Calculated properties

- monoclinic InGa2Sb3 (space group Cm, No. 8): DFT (PBE) (remark: doubtful: it relaxed to a cell whose proportions differ from the given one's by over 8%) bulk modulus 42 GPa
- rhombohedral CdFeO2 (space group R-3m, No. 166): MACE-MPA-0 (machine-learned potential) (remark: doubtful: it relaxed to a cell whose proportions differ from the given one's by over 8%) bulk modulus 145 GPa
- monoclinic Cs3Mg3Br7Cl2 (space group C2/m, No. 12): SevenNet-0 (machine-learned potential) bulk modulus 16 GPa
- monoclinic NaLiSc2F8 (space group P2/m, No. 10): DFT (PBE) bulk modulus 63 GPa
- TaNbC2 (space group P-6m2): DFT (PBE) bulk modulus 308 GPa
- BaSrMgWO6 (space group F-43m): PET-MAD-S 1.6 (machine-learned potential) bulk modulus 134 GPa
- monoclinic In2Al2AsSb3 (space group Pm, No. 6): PET-OMAD-S (machine-learned potential) bulk modulus 49 GPa
- orthorhombic Cs3HF2 (space group Immm, No. 71): DFT (PBEsol) bulk modulus 19 GPa